When a Ga atom (with a share of the trapped electrons; neighbours O at 1.84, 1.89 and 1.90 Å; nearest metal In at 2.60 Å; 2.03 Å from the defect) at an O vacancy holding one H (charge -1; as H on metal; the missing O was bonded to 1 Ga and 3 Zn; nearest metals Zn at 2.0 Å, Ga at 2.0 Å, In at 2.1 Å, Zn at 2.8 Å and Ga at 2.9 Å) in amorphous InGaZnO4 quenched at 3 K/ps is calculated with DFT (r2SCAN) (remark: not checked against measurements; a learned potential made the glass; metals trap two of the electrons, and in HSE06 such forms are almost never as stable as charge +1; without the cell's charged background, about 0.2 eV higher per unit of positive charge; with the core hole its sign may differ), the initial-state Ga 1s binding-energy shift (relative to its element's mean in the defect-free film) is -0.19 eV and the initial-state Ga 1s binding-energy shift (relative to the same atom without the defect) is 0.07 eV.